Computed values

Within r2SCAN ΔSCF on r2SCAN+rVV10 geometries, a Cl atom (in Cl3HMoO; bonded to Mo, and to Hf of the surface; one of 2 alike) of the adsorbed product of the step O-MoCl4* + H2O → O-MoCl3(OH)* + HCl (earlier: MoCl5 binds at O-H and loses Cl as HCl) on hydroxylated m-HfO₂(1̄11) slab with 2.3 singly coordinated and 2.3 bridge-bonded OH groups per nm² of surface (adsorbate coverage of 0.76 per nm²) (remark: not checked against measurements; the product may have lower forms) is found to have a Cl 2p3/2 core-level shift (CLS) from the line of Cl bound to H in gas-phase HCl of -3.34 eV, an initial-state contribution to the Cl 2p3/2 core-level shift relative to Cl bonded to H in gas-phase HCl of -0.47 eV and a final-state relaxation contribution to the Cl 2p3/2 chemical shift from chlorine bonded to hydrogen in the free HCl molecule of -2.87 eV.